{"formula": "skutterudite cobalt triarsenide", "case": "v(As)^{0}, 32-atom supercell, Co-rich conditions", "xc": "DFT-r2SCAN", "remark": "doubtful: it includes the strain energy of another functional's geometry", "E_f [eV]": 2.79}
{"formula": "rhombohedral PbSnS2", "sg": "R-3m", "case": "S(i)^{0}, 28-atom supercell, elemental reference states", "xc": "DFT-PBE", "E_f [eV]": 1.44}
{"formula": "rhombohedral silver indium ditelluride (AgInTe2)", "sg": "R3m", "case": "v(Te)^{0} (next to 3 Ag and 1 In), 28-atom supercell, elemental reference states", "xc": "DFT-r2SCAN", "remark": "doubtful: it includes the strain energy of another functional's geometry", "E_f [eV]": 1.16}
{"formula": "trigonal YScAlN3", "sg": "P3m1", "case": "v(Y)^{0}, 24-atom supercell, elemental reference states", "xc": "DFT-PBEsol", "E_f [eV]": 7.94}
{"formula": "triclinic ordered PtS0.4Se1.6", "sg": "P1", "case": "Pt(Se)^{0} (site 8 of 8), 30-atom supercell, elemental reference states", "xc": "rVV10", "E_f [eV]": 0.99}
{"formula": "hexagonal ordered Ge1.5Si1.5N4", "sg": "P-6", "case": "Si(Ge)^{0}, 28-atom supercell, elemental reference states", "xc": "PBE+D3(BJ)", "remark": "doubtful: it includes the strain energy of another functional's geometry", "E_f [eV]": -2.87}
{"formula": "PtCu4", "sg": "R-3m", "case": "neutral Cu vacancy (next to 9 Cu and 3 Pt), 35-atom cell, Cu-rich", "xc": "DFT-r2SCAN", "remark": "doubtful: it includes the strain energy of another functional's geometry", "E_f [eV]": 0.91}
{"formula": "β-NaFeO2-type magnesium silicon nitride", "case": "v(Mg)^{0}, 32-atom supercell, elemental reference states", "xc": "DFT-r2SCAN", "remark": "doubtful: it includes the strain energy of another functional's geometry", "E_f [eV]": 6.53}
{"formula": "FeSbO4", "sg": "F222", "case": "neutral Sb vacancy, 36-atom cell, from the pure elements", "xc": "DFT-r2SCAN", "remark": "doubtful", "E_f [eV]": 9.48}
{"formula": "stishovite (silicon dioxide)", "sg": "P4_2/mnm", "case": "v(Si)^{0}, 24-atom supercell, Si-rich conditions", "xc": "DFT-PBE", "remark": "doubtful: it includes the strain energy of another functional's geometry", "E_f [eV]": 13.07}
{"formula": "tetragonal Ba2BiTaO6", "sg": "I4/m", "case": "v(O)^{0} (5-fold site), 30-atom supercell, elemental reference states", "xc": "DFT-PBE", "E_f [eV]": 4.62}
{"formula": "rhombohedral ScLaBiFeO6", "sg": "R3", "case": "F(i)^{0}, 30-atom supercell, elemental reference states", "xc": "DFT-PBEsol", "remark": "not the ground state", "E_f [eV]": -1.67}
{"formula": "In2NS", "sg": "R-3m", "case": "neutral N vacancy, 28-atom cell, from the pure elements", "xc": "MACE-MPA-0 (machine-learned potential)", "E_f [eV]": -0.70}
{"formula": "tetragonal CaPd2P2", "sg": "I4/mmm", "case": "v(Ca)^{0}, 25-atom supercell, elemental reference states", "xc": "DFT-PBEsol", "E_f [eV]": 3.42}
{"formula": "rhombohedral TiCrCN", "sg": "R3m", "case": "v(C)^{0}, 28-atom supercell, elemental reference states", "xc": "DFT-PBE", "remark": "not the ground state", "E_f [eV]": 0.13}
{"formula": "triclinic Mg4ZrSnSi2N8", "sg": "P1", "case": "Sn(Si)^{0} (site 2 of 2), 32-atom supercell, elemental reference states", "xc": "WC", "remark": "doubtful: it includes the strain energy of another functional's geometry", "E_f [eV]": 3.82}
{"formula": "rock-salt HfN", "sg": "Fm-3m", "case": "neutral H interstitial, 32-atom cell, N-rich", "xc": "DFT-PBEsol", "E_f [eV]": 1.39}
{"formula": "rhombohedral Ge2SiN4", "sg": "R3m", "case": "v(Si)^{0} (4-fold site), 28-atom supercell, elemental reference states", "xc": "DFT (LDA)", "remark": "doubtful: it includes the strain energy of another functional's geometry", "E_f [eV]": 10.10}
{"formula": "monoclinic ordered BiSbS1.5Te1.5", "sg": "Cm", "case": "v(S)^{0} (site 3 of 3), 30-atom supercell, elemental reference states", "xc": "PBE+D3(BJ)", "E_f [eV]": 1.85}
{"formula": "cubic NiTi2", "sg": "Fm-3m", "case": "Ni(Ti)^{0}, 24-atom supercell, Ti-rich conditions", "xc": "AM05", "remark": "doubtful: it includes the strain energy of another functional's geometry", "E_f [eV]": -0.83}
{"formula": "monoclinic Zr4CN3", "sg": "C2/m", "case": "v(Zr)^{0} (next to 2 C and 4 N), 32-atom supercell, elemental reference states", "xc": "PET-OMat-S (machine-learned potential)", "E_f [eV]": 5.87}
{"formula": "hexagonal Ni3Zn2O8", "sg": "P6_3mc", "case": "v(Zn)^{0} (4-fold site), 26-atom supercell, elemental reference states", "xc": "DFT-r2SCAN", "E_f [eV]": 5.52}
{"formula": "cubic Ti2MoNi", "sg": "Fm-3m", "case": "v(Ni)^{0}, 32-atom supercell, elemental reference states", "xc": "DFT (LDA)", "remark": "doubtful: it includes the strain energy of another functional's geometry", "E_f [eV]": 2.98}
{"formula": "monoclinic Sc5InN6", "sg": "P2/m", "case": "v(N)^{0} (site 4 of 4), 24-atom supercell, elemental reference states", "xc": "DFT-PBEsol", "E_f [eV]": 3.98}
{"formula": "monoclinic ordered SnGe0.5Si1.5N4", "sg": "C2", "case": "Ge(Sn)^{0}, 28-atom supercell, elemental reference states", "xc": "SevenNet-0 (machine-learned potential)", "E_f [eV]": -0.69}
{"formula": "monoclinic B5N2P2As", "sg": "Cm", "case": "P(B)^{0} (site 3 of 5), 40-atom supercell, elemental reference states", "xc": "PBE+D3(BJ)", "remark": "doubtful: it includes the strain energy of another functional's geometry", "E_f [eV]": 1.65}
{"formula": "monoclinic In6PAs5", "sg": "Cm", "case": "In(As)^{0} (site 4 of 5), 36-atom supercell, elemental reference states", "xc": "DFT-PBEsol", "remark": "doubtful", "E_f [eV]": 2.10}
{"formula": "tetragonal ordered Sn0.25Si0.25Ge0.5", "sg": "P-4m2", "case": "Sn(Si)^{0}, 32-atom supercell, elemental reference states", "xc": "DFT (LDA)", "E_f [eV]": -0.08}
{"formula": "trigonal TiTa3Al2C2", "sg": "P3m1", "case": "Al(Ta)^{0} (site 1 of 3), 32-atom supercell, elemental reference states", "xc": "TPSS", "remark": "doubtful: it includes the strain energy of another functional's geometry", "E_f [eV]": 1.91}
{"formula": "orthorhombic KYPt2P2", "sg": "Pmm2", "case": "v(K)^{0}, 24-atom supercell, elemental reference states", "xc": "PET-MAD-S 1.6 (machine-learned potential)", "E_f [eV]": 1.68}
{"formula": "rhombohedral Hf2Mo2C3", "sg": "R3m", "case": "O(i)^{0}, 28-atom supercell, elemental reference states", "xc": "DFT-PBE", "remark": "doubtful", "E_f [eV]": 0.69}
{"formula": "Ta3Nb", "sg": "Fm-3m", "case": "neutral Ta-on-Nb antisite, 32-atom cell, Nb-rich", "xc": "DFT (LDA)", "remark": "doubtful: it includes the strain energy of another functional's geometry", "E_f [eV]": -0.03}